L12 Pd3Sn (Pm-3m), Hf substituting for Pd, 1 in 24
functional: HSE06
remark: doubtful: it includes the strain energy of another functional's geometry
substitutional energy: -0.32 eV

Ca4H2F2BrCl3 (Fmm2)
functional: HSE06+D3(BJ)
remark: doubtful
hole conductivity effective mass (directional harmonic mean): 1.177 m_e

monoclinic HfSn3S5Se3 (No. 6)
functional: TM
calculated widest band gap in the vicinity of the Fermi level: 0.483 eV
calculated electronic gap between occupied and empty levels: 0.483 eV

brookite (TiO2), (010) facet, 9.2 Å thick layer
functional: SCAN
IP: 8.26 eV
experimental value: TiO2 (anatase, I41/amd): ionisation energy 7.3 eV (valence band maximum relative to vacuum)

monoclinic SnSSe (No. 5), neutral selenium on the sulfur site (Se_{S}), 36-atom supercell, elemental reference states
functional: r²SCAN
remark: doubtful: it includes the strain energy of another functional's geometry
formation enthalpy: 0.10 eV

rhombohedral TaWMoP3 (No. 146), neutral tungsten interstitial (W_{i}), 24-atom supercell, elemental reference states
functional: r²SCAN+SOC
remark: doubtful: it includes the strain energy of another functional's geometry
formation enthalpy: 8.27 eV

BaGe2Sb2 (C2/m)
functional: r²SCAN
bulk modulus B0: 39 GPa

orthorhombic NbRuRhPt (No. 47), neutral rhodium vacancy (V_{Rh}), 32-atom supercell, elemental reference states
functional: PET-OMat-S (machine-learned potential)
formation enthalpy: 2.48 eV

monoclinic MgAu3Zn4 (No. 12)
functional: BEEF-vdW
average DOS within approximately ±0.2 eV of the Fermi level: 0.233 states/eV per atom

trigonal TlGeVCl6 (No. 149), neutral hydrogen interstitial (H_{i}), 27-atom supercell, elemental reference states
functional: WC
remark: doubtful: it includes the strain energy of another functional's geometry
formation enthalpy: 0.92 eV

hexagonal Hf5MoN6(10-10) (No. 189), 9.2 Å thick layer
functional: r²SCAN+SOC
remark: doubtful: it includes the strain energy of another functional's geometry
surface energy γ: 2.65 J/m²

monoclinic Mg5Au6Ga (No. 12), neutral gallium on the magnesium site (Ga_{Mg}) (next to 8 Au), 24-atom supercell, elemental reference states
functional: r²SCAN+rVV10
remark: doubtful: it includes the strain energy of another functional's geometry
formation enthalpy: 1.12 eV